## CaAl2O4 [P21/m], Ti substituting for Al (site 2 of 2), 1 in 16
r²SCAN results
substitution energy: 1.36 eV

## Ti5In3 [No. 65], neutral vacancy on the indium sublattice (next to 4 In and 8 Ti), 32-site supercell, μ_In at the In-rich limit
LDA results
remark: doubtful: it includes the strain energy of another functional's geometry
formation energy: 2.40 eV

## Hf2Ti3Rh [No. 166], neutral vacancy on the hafnium sublattice, 24-atom simulation cell
r²SCAN+SOC results
near-Fermi-level density of states (DOS, window half-width ≈ 0.4 eV): 1.236 states/eV per atom

## Hf2S3Se [Pm], sheet, 4 layers
LDA results
IP: 6.20 eV